Relaxed structures from a DFT study of these cases:
- the reaction C4H9S* → C4H9* + S* at a full inhibitor layer of butanethiol (bound by BuSH → C4H9S* + H*; 3.6 per nm²) on bare CoSi2(111), ending in a Si-Co-Si trilayer
- the reaction C4H9S* → C4H8 + SH* at a full inhibitor layer of butanethiol (bound by BuSH → C4H9S* + H*; 3.6 per nm²) on bare CoSi2(111), ending in a Si-Co-Si trilayer

They can include metastable forms and reference structures, such as a clean host or a free molecule. Learned potentials proposed many of the starting structures, and made any amorphous part.

A slab (C16Co27H40S4Si54), relaxed in r2SCAN+rVV10 with the first 27 atoms held:
141
Lattice="11.2586 0 0 -5.6293 9.7502 0 0 0 30" pbc="T T F"
Si 0 0 6
Si 3.753 0 6
Si 7.506 0 6
Si -1.876 3.25 6
Si 1.876 3.25 6
Si 5.629 3.25 6
Si -3.753 6.5 6
Si 0 6.5 6
Si 3.753 6.5 6
Co 0 2.167 6.766
Co 3.753 2.167 6.766
Co 7.506 2.167 6.766
Co -1.876 5.417 6.766
Co 1.876 5.417 6.766
Co 5.629 5.417 6.766
Co -3.753 8.667 6.766
Co 0 8.667 6.766
Co 3.753 8.667 6.766
Si 1.876 1.083 7.532
Si 5.629 1.083 7.532
Si 9.382 1.083 7.532
Si 0 4.333 7.532
Si 3.753 4.333 7.532
Si 7.506 4.333 7.532
Si -1.876 7.583 7.532
Si 1.876 7.583 7.532
Si 5.629 7.583 7.532
Si 0.002 2.153 9.021
Si 3.764 2.164 9.026
Si 7.494 2.171 9.027
Si -1.878 5.429 9.032
Si 1.886 5.43 9.023
Si 5.626 5.421 9.026
Si -3.762 8.663 9.024
Si -0.003 8.668 9.037
Si 3.759 8.668 9.019
Co 9.367 1.078 9.845
Co 0.009 4.332 9.811
Co 1.893 1.07 9.853
Co 5.634 1.078 9.89
Co 3.754 4.336 9.862
Co 7.504 4.346 9.862
Co -1.897 7.591 9.885
Co 1.898 7.595 9.864
Co 5.627 7.579 9.883
Si -0.004 0.008 10.611
Si 1.877 3.239 10.596
Si -1.871 3.254 10.588
Si 5.634 3.253 10.626
Si 0.003 6.507 10.589
Si 3.752 6.495 10.647
Si 3.762 0 10.666
Si 7.5 6.506 10.664
Si 1.877 9.747 10.661
Si 0.031 4.336 12.036
Si 1.88 1.057 12.093
Si 9.351 1.115 12.078
Si 3.718 4.337 12.11
Si 7.552 4.363 12.114
Si 1.913 7.599 12.128
Si 5.602 7.594 12.138
Si 5.646 1.077 12.151
Si -1.908 7.585 12.156
Co -1.844 3.269 12.945
Co 0.015 6.496 12.894
Co -0.019 0.039 12.968
Co 1.871 3.224 13.003
Co 5.654 3.264 13.02
Co 3.781 0.044 13.103
Co 3.747 6.447 13.086
Co 7.459 6.507 13.088
Co 1.899 9.745 13.092
Si -0.019 2.18 13.433
Si 5.624 5.385 13.423
Si 3.767 2.222 13.457
Si 7.531 2.244 13.525
Si -1.798 5.41 13.529
Si 1.819 5.396 13.484
Si 0.021 8.598 13.455
Si -3.824 8.683 13.547
Si 3.781 8.68 13.515
H -0.086 0.747 14.391
H -1.255 2.96 14.374
H 1.174 2.969 14.388
H 4.991 2.979 14.429
S 7.75 0.855 15.23
S -2.989 6.086 15.239
S 4.025 7.32 15.214
S -2.536 9.264 15.233
H 1.71 1.471 15.531
H 5.401 1.203 15.571
H 1.65 7.478 15.601
H 7.015 4.045 15.706
H 8.725 3.914 16.142
C 6.182 0.742 16.176
C 2.203 0.781 16.209
C 7.849 4.563 16.186
H 2.222 5.154 16.239
C 2.514 7.282 16.241
H 0.323 9.426 16.255
H -5.178 9.355 16.571
H 2.976 1.339 16.749
H -0.324 5.381 16.682
H -1.007 1.744 16.761
H 0.367 2.849 16.811
H -0.222 7.111 16.938
H 2.628 8.109 16.948
C 2.4 5.953 16.971
H 6.097 6.491 17.055
C 1.222 0.115 17.162
C -0.258 2.19 17.421
H 6.545 2.441 17.437
H 5.389 4.924 17.37
C -0.104 6.144 17.434
C 6.289 1.383 17.548
H 3.354 5.726 17.453
C 7.513 4.98 17.611
C 6.146 5.632 17.731
H -3.887 9.09 17.736
H 8.277 0.718 18.032
H 5.289 1.355 18.002
H -2.975 5.665 17.981
C 1.288 5.949 18.017
C 0.566 1.112 18.12
H -0.78 2.82 18.146
H -0.863 6.082 18.215
H 7.561 4.093 18.253
C 7.279 0.699 18.483
H 1.325 4.996 18.555
H 1.371 9.392 18.576
H 1.338 1.581 18.741
H -0.078 0.552 18.806
H 1.494 6.728 18.762
C 5.821 6.071 19.151
H 4.838 6.544 19.211
H 6.557 6.795 19.511
H 7.638 2.386 19.799
H 5.826 5.224 19.841
C 7.324 1.341 19.862
H 6.341 1.321 20.338
H 8.025 0.825 20.521

A slab (C16Co27H40S4Si54), relaxed in r2SCAN+rVV10 with the first 27 atoms held:
141
Lattice="11.2586 0 0 -5.6293 9.7502 0 0 0 30" pbc="T T F"
Si 0 0 6
Si 3.753 0 6
Si 7.506 0 6
Si -1.876 3.25 6
Si 1.876 3.25 6
Si 5.629 3.25 6
Si -3.753 6.5 6
Si 0 6.5 6
Si 3.753 6.5 6
Co 0 2.167 6.766
Co 3.753 2.167 6.766
Co 7.506 2.167 6.766
Co -1.876 5.417 6.766
Co 1.876 5.417 6.766
Co 5.629 5.417 6.766
Co -3.753 8.667 6.766
Co 0 8.667 6.766
Co 3.753 8.667 6.766
Si 1.876 1.083 7.532
Si 5.629 1.083 7.532
Si 9.382 1.083 7.532
Si 0 4.333 7.532
Si 3.753 4.333 7.532
Si 7.506 4.333 7.532
Si -1.876 7.583 7.532
Si 1.876 7.583 7.532
Si 5.629 7.583 7.532
Si 0.003 2.153 9.021
Si 3.763 2.164 9.026
Si 7.494 2.172 9.027
Si -1.879 5.429 9.032
Si 1.888 5.429 9.024
Si 5.626 5.421 9.025
Si -3.762 8.663 9.024
Si -0.004 8.669 9.037
Si 3.759 8.668 9.02
Co 9.367 1.078 9.845
Co 0.009 4.332 9.812
Co 1.892 1.07 9.854
Co 5.634 1.079 9.89
Co 3.755 4.335 9.863
Co 7.504 4.346 9.863
Co -1.897 7.592 9.884
Co 1.897 7.594 9.863
Co 5.627 7.579 9.883
Si -0.003 0.007 10.612
Si 1.877 3.239 10.596
Si -1.871 3.254 10.588
Si 5.634 3.252 10.627
Si 0.002 6.507 10.586
Si 3.752 6.495 10.647
Si 3.762 0.001 10.667
Si 7.5 6.507 10.664
Si 1.877 9.747 10.66
Si 0.031 4.334 12.036
Si 1.881 1.057 12.093
Si 9.351 1.115 12.077
Si 3.72 4.336 12.111
Si 7.551 4.363 12.115
Si 1.913 7.599 12.126
Si 5.603 7.594 12.137
Si 5.646 1.078 12.151
Si -1.908 7.587 12.156
Co -1.843 3.268 12.945
Co 0.015 6.495 12.89
Co -0.019 0.038 12.968
Co 1.873 3.224 13.003
Co 5.656 3.264 13.024
Co 3.782 0.045 13.105
Co 3.75 6.447 13.082
Co 7.46 6.508 13.089
Co 1.898 9.743 13.088
Si -0.019 2.179 13.434
Si 5.625 5.385 13.428
Si 3.769 2.222 13.46
Si 7.533 2.242 13.527
Si -1.797 5.41 13.525
Si 1.82 5.396 13.476
Si 0.021 8.598 13.456
Si -3.822 8.684 13.548
Si 3.779 8.68 13.511
H -0.085 0.746 14.391
H -1.255 2.959 14.374
H 1.173 2.964 14.388
H 4.995 2.975 14.433
S 7.759 0.844 15.223
S -2.981 6.092 15.237
S 4.026 7.322 15.211
S -2.533 9.267 15.234
H 1.705 1.469 15.541
H 5.421 1.226 15.619
H 1.648 7.439 15.607
H 7.036 4.045 15.715
C 6.208 0.744 16.199
C 2.197 0.774 16.215
H 8.743 3.935 16.169
C 7.86 4.576 16.197
H 2.295 5.105 16.172
C 2.516 7.24 16.24
H 0.331 9.431 16.275
H -0.241 5.288 16.514
H -5.182 9.337 16.555
H 2.965 1.328 16.765
H 10.232 1.715 16.766
H 0.346 2.822 16.826
C 2.43 5.888 16.931
H -0.243 6.987 16.938
H 6.075 6.498 17.041
H 2.62 8.05 16.969
C 1.213 0.094 17.155
H 5.388 4.918 17.337
C -0.085 5.984 17.343
C -0.278 2.157 17.43
H 3.381 5.679 17.426
H 6.678 2.418 17.452
C 6.374 1.374 17.57
C 7.506 5.006 17.614
C 6.127 5.636 17.714
H -3.896 9.065 17.723
H 8.329 0.572 17.971
H -2.999 5.71 17.982
C 1.298 5.808 17.951
C 0.546 1.076 18.121
H 5.388 1.393 18.053
H -0.862 5.803 18.088
H -0.803 2.781 18.159
H 7.561 4.129 18.269
H 1.355 4.832 18.445
C 7.36 0.645 18.477
H 1.38 9.367 18.626
H 1.462 6.556 18.736
H -0.098 0.505 18.798
H 1.314 1.542 18.751
C 5.773 6.064 19.13
H 4.783 6.525 19.176
H 6.494 6.794 19.508
H 7.951 2.337 19.696
C 7.54 1.332 19.822
H 5.776 5.211 19.814
H 6.586 1.431 20.347
H 8.221 0.776 20.468

A slab (C12Co27H32S4Si54), relaxed in r2SCAN+rVV10 with the first 27 atoms held:
129
Lattice="11.2586 0 0 -5.6293 9.7502 0 0 0 30" pbc="T T F"
Si 0 0 6
Si 3.753 0 6
Si 7.506 0 6
Si -1.876 3.25 6
Si 1.876 3.25 6
Si 5.629 3.25 6
Si -3.753 6.5 6
Si 0 6.5 6
Si 3.753 6.5 6
Co 0 2.167 6.766
Co 3.753 2.167 6.766
Co 7.506 2.167 6.766
Co -1.876 5.417 6.766
Co 1.876 5.417 6.766
Co 5.629 5.417 6.766
Co -3.753 8.667 6.766
Co 0 8.667 6.766
Co 3.753 8.667 6.766
Si 1.876 1.083 7.532
Si 5.629 1.083 7.532
Si 9.382 1.083 7.532
Si 0 4.333 7.532
Si 3.753 4.333 7.532
Si 7.506 4.333 7.532
Si -1.876 7.583 7.532
Si 1.876 7.583 7.532
Si 5.629 7.583 7.532
Si 0.007 2.154 9.02
Si 3.76 2.165 9.026
Si 7.496 2.172 9.029
Si -1.876 5.43 9.033
Si 1.886 5.428 9.019
Si 5.624 5.422 9.027
Si -3.76 8.662 9.026
Si -0.003 8.667 9.036
Si 3.761 8.666 9.02
Co 9.374 1.077 9.838
Co 0.013 4.332 9.814
Co 1.893 1.068 9.861
Co 5.63 1.081 9.881
Co 3.751 4.337 9.864
Co 7.505 4.349 9.862
Co -1.893 7.59 9.889
Co 1.897 7.59 9.857
Co 5.629 7.578 9.891
Si -0.001 0.006 10.618
Si 1.878 3.238 10.601
Si -1.87 3.255 10.581
Si 5.633 3.254 10.623
Si 0.004 6.506 10.6
Si 3.752 6.495 10.646
Si 1.876 9.748 10.645
Si -3.754 6.508 10.67
Si -1.865 9.749 10.67
Si 0.036 4.334 12.038
Si 1.882 1.052 12.103
Si 5.64 1.081 12.14
Si 9.36 1.115 12.067
Si 3.715 4.336 12.115
Si 7.551 4.37 12.115
Si 1.905 7.595 12.112
Si -1.902 7.586 12.165
Si 5.606 7.59 12.15
Co -1.837 3.266 12.927
Co 0.017 6.496 12.911
Co -0.017 0.03 12.99
Co 7.526 0 13.041
Co 1.873 3.219 13.015
Co 5.653 3.273 13.008
Co 3.791 0.047 13.111
Co 3.734 6.446 13.087
Co 7.466 6.507 13.099
Si -0.02 2.177 13.441
Si 5.617 5.398 13.432
Si 3.775 2.221 13.47
Si 7.531 2.244 13.492
Si -1.794 5.396 13.532
Si 1.809 5.385 13.498
Si 0.034 8.6 13.466
Si 3.777 8.678 13.486
Si -3.813 8.68 13.559
H -0.096 0.745 14.404
H 1.175 2.95 14.398
H -1.26 2.964 14.366
H 5.003 2.973 14.424
S 7.787 0.859 15.172
S 3.673 7.323 15.227
S -2.514 9.26 15.237
S -2.965 6.052 15.254
H 2.337 7.497 15.416
H 1.682 1.43 15.574
H 7.024 3.995 15.572
H 5.665 1.66 15.993
H 0.167 9.651 16.144
C 2.192 0.735 16.236
C 7.757 4.544 16.168
C 6.328 0.844 16.291
H 8.645 3.919 16.283
H -5.151 9.243 16.557
H 6.095 6.65 16.718
H 2.948 1.296 16.796
H 10.143 1.493 16.847
H 5.154 5.181 16.815
H 0.193 2.677 16.861
C 1.23 0.01 17.165
C 5.894 5.783 17.355
C -0.372 1.979 17.485
C 7.175 4.977 17.506
H 2.809 9.325 17.548
C 6.822 0.983 17.724
H -3.854 8.987 17.716
H 7.454 1.874 17.806
H 6.978 4.077 18.101
H 7.921 5.56 18.06
C 0.533 0.948 18.152
H -0.907 2.573 18.231
H 1.32 8.634 18.166
C 1.967 9.518 18.222
H 5.952 1.154 18.371
H 4.403 6.842 18.517
C 5.313 6.259 18.677
H -0.061 0.336 18.839
H 1.286 1.455 18.766
H 6.026 6.892 19.212
H 5.062 5.418 19.33
C 2.483 9.702 19.642
H 8.79 0.808 19.699
H 3.03 8.822 19.986
H 7.293 0.131 20.342
